Calculated properties

When Ti₃In (I4/mmm) (+2% uniaxial strain along [001], other dimensions held) is calculated with HSE06, the mean density of states in a window of roughly ±0.2 eV centred on EF is 0.543 states/eV per atom, the ⟨vF⟩ is 4.008 10⁵ m/s, the E_strained − E_unstrained is 4.625 meV per atom and the uniaxial stress (tension positive) is 4.177 GPa.

When CrB-type tantalum monoboride (+1.5% uniaxial strain along [001]) is calculated with HSE06, the mean density of states in a window of roughly ±0.2 eV centred on EF is 0.186 states/eV per atom, the ⟨vF⟩ is 7.292 10⁵ m/s, the E_strained − E_unstrained is 3.838 meV per atom and the uniaxial stress (tension positive) is 7.390 GPa.

When CsCl-type cobalt monoaluminide (+2% biaxial strain in the (111) plane) is calculated with MS-PBEl, the mean density of states in a window of roughly ±0.2 eV centred on EF is 0.440 states/eV per atom, the ⟨vF⟩ is 2.736 10⁵ m/s, the E_strained − E_unstrained is 12.22 meV per atom and the avg. in-plane stress (+ = tension) is 8.415 GPa.

We ran HSE06 on SnGe3 (R3m) (+1.5% biaxial strain in the (0001) plane, other dimensions held) and found that its mean density of states in a window of roughly ±0.2 eV centred on EF is 0.026 states/eV per atom.

When Sb₃AlN₃P (P3m1) (on the lattice of In3AlN3P) is calculated with SOGGA, the mean density of states in a window of roughly ±0.2 eV centred on EF is 0.334 states/eV per atom.

When Ca₂Cu₃Si (R-3m) (on the lattice of Ca2Ir3Si) is calculated with MS2, the mean density of states in a window of roughly ±0.2 eV centred on EF is 0.387 states/eV per atom.

We ran mBEEF on Ca₃Ag₂Ga (P4/mmm) and found that its mean density of states in a window of roughly ±0.2 eV centred on EF is 0.578 states/eV per atom.

When PtSi (P4/nmm) is calculated with MS2, the mean density of states in a window of roughly ±0.2 eV centred on EF is 0.123 states/eV per atom.